Computed values

formula  symmetry  system  theory  remark  result
clean Cu(100) single-crystal surface  -  ordered monolayer of the carboxylic acid C8H8O2 (R-COOH → RCOO* + ½ H2, R = benzyl), Γ = 5.26 molecules nm⁻², 2/cell  rev-vdW-DF2  this kind of calculation missed its lab check; such tilts were far too large  mean tilt of the tails from the surface normal 21.5 degrees
Al on Si's site with added H near the interface of nitrided SiO2 on the polar faces of 4H-SiC  -  0.5 Å into 4H-SiC from interface 1, Si face (0001) of 4H-SiC against nitrided SiO2  r2SCAN meta-GGA  one site in one model; not checked against measurements  binding energy (positive if bound) relative to interstitial H 4.9 Å into the 4H-SiC (Fermi level at the CBM of 4H-SiC) 2.15 eV
In-Ga-O in the amorphous phase (In:Ga at. ratio 2:1)  -  Ga atom (bonded to 5 O at 1.86 to 2.18 Å), defect-free, melt-quenched sample 3  r²SCAN with semicore states  such values missed their lab check; a learned potential made the glass  quadrupole coupling C_Q of ⁷¹Ga 16.2 MHz
MgO  Fm-3m  interstitial Cu, charge +2, 1 unpaired electron, no free-carrier scattering, 1e20 defects/cm³  HSE06 (partly with r²SCAN force constants) + T-matrix and Boltzmann transport  the same calculation in r2SCAN missed its lab check on dopants that give free carriers; the defect's scattering is probably a little low; leaves out scattering by the defect's spin or reorientation; may not be converged in the phonon mesh; rough, as an atom is too loosely held to be harmonic  lattice thermal conductivity at 300 K (with only the defect's force-constant change, as if it had no mass) 30.0 W/(m K)
diamond-cubic Ge  Fd-3m  As on Ge's site next to As on Ge's site, in its lowest form at each charge  r2SCAN meta-GGA  the pair may not be bound  lowest principal value of the elastic dipole (positive if it expands the crystal) (charge +1, Fermi level at the valence band top) 1.1 eV; middle principal value of the elastic dipole (positive if it expands the crystal) (charge +1, Fermi level at the valence band top) 1.1 eV; highest principal value of the elastic dipole (positive if it expands the crystal) (charge +1, Fermi level at the valence band top) 9.5 eV
N_O near the SiO2/GaN polar-face interfaces  -  depth 1.2 Å in a-SiO2 from interface 2 with the N face (000-1) of GaN, site with 2 Si neighbours  r2SCAN meta-GGA  one site in one model; includes a wider rearrangement of the stack; not converged with the cell's size; the same calculation in HSE06 missed its lab check  effective correlation energy U (charge +1) 1.76 eV; effective correlation energy U (charge 0) -0.54 eV
Si3Ge (P-4m2) with Pb on 12.5% of the Ge sites (1.5×10²¹ cm⁻³)  -  ordered alloy, periodic array of neutral dopants, at the undoped r2SCAN lattice, no spin-orbit coupling  TASK on r²SCAN geometries  not checked against measurements  shift of the valence band edge on doping (aligned at the host's cores) 0.110 eV; spectral weight kept by the valence band edge 95 %; share of the valence band edge on Pb 7.8 %; shift of the conduction band edge on doping (aligned at the host's cores) -0.131 eV; spectral weight kept by the conduction band edge 92 %; share of the conduction band edge on Pb 9.6 %
wurtzite GaN  P63mc, #186  pair made of calcium on the gallium site and arsenic on the nitrogen site (Ca_Ga–As_N), charge 0, spin 1/2, about C3v symmetry, nucleus: Ga with 4 N at 1.96 to 1.97 Å, 3.12 Å from the atom with the most spin  HSE06 hybrid DFT  the isotropic part lacks core polarization  isotropic ⁶⁹Ga hyperfine coupling a -12.9 MHz; axial ⁶⁹Ga hyperfine coupling b (A∥ = a + 2b) 0.39 MHz
α-cristobalite SiO2(101) with 4.9 single silanols per nm²  -  N atom (in C4H11GaN2; bonded to 2 C and Ga; accepting an H bond from O; one of 2 alike) of the adsorbed product of the step O-Ga(NMe2)2* + H → O-Ga(NMe2)(NMeCH2)* + H2 (earlier: Ga(NMe2)3 monomer binds at O-H and loses NMe2 as HNMe2), coverage 0.61 per nm²  HSE06 ΔSCF on r²SCAN+rVV10 geometries  not checked against measurements; the product may have lower forms  core-level N 1s binding-energy shift (relative to N bonded to 2 C and Ga in gaseous Ga(NMe2)3) 0.75 eV
orthorhombic HfAu3  Pmmn, #59  with lattice parameters ordered a < b  LAK  not checked against measurements  ballistic conductance per area (across the (001) plane) 0.373 ×10¹⁵ S/m²; ballistic conductance per area (across the (100) plane) 0.496 ×10¹⁵ S/m²; ballistic conductance per area (across the (010) plane) 0.697 ×10¹⁵ S/m²; ballistic conductance per area (across the (110) plane) 0.558 ×10¹⁵ S/m²; ballistic conductance per area (across the (101) plane) 0.466 ×10¹⁵ S/m²; ballistic conductance per area (across the (011) plane) 0.549 ×10¹⁵ S/m²
4H-SiC  P63mc  P on Si's site next to a vacancy of C, on the quasi-cubic site of C and the quasi-cubic site of Si, net spin 0 μB at charge +1 and 1 μB at charge 0, in a metastable form at charge +1  r2SCAN meta-GGA  the carrier changes its orbital on the way; from an extrapolated curve; such barriers missed their lab check, and real ones can be far lower  classical capture barrier from the configuration-coordinate curves (electron capture at charge +1) 0.10 eV
amorphous mixed oxide of indium, gallium and zinc in the atomic proportions 1:1:2  -  Ga atom (bonded to 4 O; 3.99 Å from the defect) at an O vacancy holding one H (charge +1; as H on metal; the missing O was bonded to 2 Ga and 1 Zn; nearest metals Ga at 1.7 Å, Zn at 2.1 Å, Ga at 2.4 Å, Zn at 3.5 Å and Zn at 3.6 Å)  r2SCAN meta-GGA  such values missed their lab check; a learned potential made the glass; the sign means little, as η is near 1  quadrupole coupling C_Q of ⁷¹Ga 8.1 MHz; field-gradient asymmetry η 0.96
substrate-free HfO2 film with a thickness of 6 cation layers, cut parallel to the (010) plane of the polar Pca21 crystal  -  P ∥ c, 1 NH3(ads) per face, 26 Å² cell  HSE06 on r²SCAN+rVV10 geometries  not checked against measurements; the bare film is only metastable; sensitive to the arrangement of H  change in ionisation energy from the bare film (from the bulk band edge, mean of both faces) -2.16 eV
HfZrO4  Pc, #7  pair made of tungsten on the hafnium site and lanthanum on the zirconium site (W_Hf–La_Zr), polar orthorhombic phase, Hf and Zr in alternate (001) planes, charge 0, spin 1/2, about C1 symmetry, nucleus: Zr with 7 O at 2.03 to 2.26 Å, 3.48 Å from the atom with the most spin  r²SCAN on HSE06 geometries  -  net spin on the atom (in its Voronoi cell) 0.004 electrons
B4 ZnO  -  pair made of nitrogen on the oxygen site and gallium on the zinc site (N_O–Ga_Zn), charge +1, spin 1/2, about Cs symmetry, nucleus: O with 4 Zn at 1.97 to 1.99 Å, 3.13 Å from the atom with the most spin, mean of 2 alike  PBEsol on HSE06 geometries  -  isotropic ¹⁷O hyperfine coupling a -6.33 MHz; axial ¹⁷O hyperfine coupling b (A∥ = a + 2b) -8.03 MHz; quadrupole coupling eQVzz/h of ¹⁷O -0.56 MHz; net spin on the atom (in its Voronoi cell) 0.049 electrons
bare (111) surface of cubic bixbyite In2O3  -  surface In atom (bonded to 5 O, and to F of the adsorbate; 1.0 Å below the adsorbate-free surface's top heavy atom; one of 2 alike) beside intact adsorbed MoF6, coverage 0.56 × 10¹⁴ cm⁻²  r²SCAN on r²SCAN+rVV10 geometries  partly dissociated, with a bond stretched by over 18%; at best metastable, as a reacted form is lower; a bond of the surface opens  Bader charge of In (ground state) 1.97 e; Bader charge of In (with the core hole, counting its charge) 2.42 e; range of the initial-state In 3d5/2 shifts over the like atoms (highest less lowest) 0.11 eV
zinc-blende GaP  -  interstitial platinum atom (Pt_i)  DD-RSH-CAM  a lower state may be missing; a further charge may be stable; a charge may not be stable; this method missed its lab check  highest stable charge 2 e
AlFI2 adsorbed on Al-terminated NiAl(100)  -  -  detailed balance with unit sticking on RPBE//rev-vdW-DF2  the same calculation in rev-vdW-DF2 missed its lab check on binding energies  log10 of the desorption rate constant in s⁻¹ (200 °C) -3.9; log10 of the desorption rate constant in s⁻¹ (300 °C) -0.3; log10 of the desorption rate constant in s⁻¹ (400 °C) 2.2
single Zr adatom on uncoated ZrN(100)  -  -  rev-vdW-DF2  the same calculation in r2SCAN+rVV10 missed its lab check on metal adatoms; the program warned about an electronic state  adsorption energy from the free atom (negative if bound) -4.236 eV
Ir(cyclo[CH2CHCHCHCHCH])(C5H4Et)/Ir(100)  -  -  RPBE//rev-vdW-DF2  the same calculation in rev-vdW-DF2 missed its lab check; an adsorbate's ring lies on the surface, and has nearly left its metal  formation energy (against Ir(s), CH4(g) and H2(g)) 14.03 eV
wurtzite AlN  P63mc, #186  pair made of yttrium on the aluminum site and boron on the aluminum site (Y_Al–B_Al), charge -1, spin 1/2, about Cs symmetry, nucleus: B with 3 N at 1.52 to 1.59 Å and 2 Al at 2.38 to 2.39 Å, part of the defect and with the most spin  r²SCAN on HSE06 geometries  in a test radical the isotropic part was over 25% off the all-electron value  isotropic ¹¹B hyperfine coupling a 113 MHz; axial ¹¹B hyperfine coupling b (A∥ = a + 2b) 31.9 MHz
AlH(CH3)_ad on the RhAl(110) facet terminated by both Al and Rh in the presence of 15.8 preadsorbed aluminum atoms per nm²  -  periodic surface cell of 1.01 square nanometres  r²SCAN+rVV10//rev-vdW-DF2  the same calculation in rev-vdW-DF2 missed its lab check on clean surfaces; the surface itself rearranges; an adsorbed state may be short-lived; a bond is so stretched that an adsorbate may be little more than its pieces; the clean surface was searched harder than the layer  change in adsorption energy from the clean surface (positive if weaker) 1.80 eV
gaseous Mo(acac)3⁺  -  triplet, cation of: tris(acetylacetonato)molybdenum  ωB97M-V//ωB97X-D3(BJ)  the singlet is spin-contaminated, so the true gap is probably about twice this  electronic energy of the singlet relative to the triplet 0.32 eV
amorphous mixed oxide of indium, gallium and zinc in the atomic proportions 2:3:1  -  O atom (bonded to 3 Ga; 3.60 Å from the defect) at interstitial H (charge +1; as a hydroxyl; nearest metals Ga at 2.5 Å, Ga at 2.6 Å, Ga at 2.6 Å, Zn at 2.7 Å and In at 2.8 Å)  LAK on r²SCAN geometries  such values missed their lab check; a learned potential made the glass  quadrupole coupling C_Q of ¹⁷O 4.05 MHz
zircon-type HfSiO4  -  pair made of yttrium on the hafnium site and boron on the silicon site (Y_Hf–B_Si), defect charge 0, Cs point symmetry  r2SCAN meta-GGA  -  mean distance from B to 2 O neighbours (for the defect's B) 1.378 Å; net spin moment 0 μB
amorphous mixed oxide of indium, gallium and zinc in the atomic proportions 3:1:1  -  O atom (bonded to 4 In; 3.57 Å from the defect) at an O vacancy with one H 2.8 Å away (charge -1; as H on metal; the missing O was bonded to 3 In and 1 Ga; the metals nearest to the vacant site are Ga at 1.4 Å, In at 2.0 Å, In at 2.5 Å, In at 3.6 Å and Ga at 3.9 Å)  r2SCAN meta-GGA  not checked against measurements; a learned potential made the glass; metals trap two of the electrons, and in HSE06 such forms are almost never as stable as charge +1; without the cell's charged background, about 0.2 eV higher per unit of positive charge; with the core hole its sign may differ  initial-state O 1s binding-energy shift (relative to its element's mean in the defect-free film) -0.07 eV; initial-state O 1s binding-energy shift (relative to the same atom without the defect) -0.09 eV
2H-MoS2  P63/mmc  O on S's site next to O on S's site, 2H polytype, at the measured lattice, charge 0, D3h symmetry  r2SCAN meta-GGA  -  mean distance from O to 3 Mo neighbours (for the other of the defect's two O) 2.060 Å; mean distance from O to 3 Mo neighbours (for one of the defect's two O) 2.060 Å; net spin moment 0 μB
wurtzite CdSe  P63mc, #186  interstitial iron atom (Fe_i)  r²SCAN+rVV10 with HSE06 band edges  a lower state may be missing; a further charge may be stable  highest stable charge 2 e; lowest stable charge 0.00 e
Ga-Zn-O in the amorphous phase (Ga:Zn at. ratio 1:1)  -  O atom (bonded to 2 Ga and 2 Zn; 3.12 Å from the defect) at an O vacancy holding two H (charge 0; as two H on metals; the missing O was bonded to 1 Ga and 2 Zn; nearest metals Ga at 1.8 Å, Zn at 2.0 Å, Zn at 2.1 Å, Zn at 2.8 Å and Zn at 3.7 Å)  LAK on r²SCAN geometries  such values missed their lab check; a learned potential made the glass  quadrupole coupling C_Q of ¹⁷O -2.36 MHz
tetragonal Ru2Al3  I4/mmm, #139  lithium diffusion by exchange with a vacancy, replacing ruthenium, with a ruthenium-site vacancy as its partner  RPBE on r²SCAN geometries  not checked against measurements; an upper bound; activation energies built on it missed their lab check  migration barrier (within the (001) plane) 3.04 eV; upper bound on the migration barrier (in all three dimensions) 5.58 eV; top of the highest hop in which the guest moves (above the lowest guest-vacancy pair) 1.62 eV
an O vacancy near the interface of amorphous SiO2 on β-Ga2O3(010)  -  5.3 Å into the β-Ga2O3 from interface 1, at a site bonded to 3 Ga, Fermi level at the VBM of β-Ga2O3, against O2 molecules  HISS  one site in one model; not checked against measurements  formation energy (charge +2) -2.16 eV; formation energy (charge +1) 1.81 eV; formation energy (charge 0) 5.03 eV
substrate-free ZrO2 film with a thickness of 6 cation layers, cut parallel to the (001) plane of the polar Pca21 crystal  -  polarization along c, 1×2 surface cell, positive and negative polar surfaces bearing 2 OH⁻ and 2 H⁺ respectively, Lu-doped (2 on Zr sites, with 1 O vacancy, per 53 Å² cell), dopants in the surface cation layer on the positive side  one-shot HSE06 on r²SCAN+rVV10 orbitals and geometries  not checked against measurements; sensitive to the arrangement of H; the k-mesh can miss a band edge; 4f levels left out  ionisation energy (polarization's positive face) 7.72 eV; ionisation energy (polarization's negative face) 6.22 eV; electron affinity (polarization's positive face) 2.80 eV; electron affinity (polarization's negative face) 1.30 eV; computed band gap (counting any surface states) 4.92 eV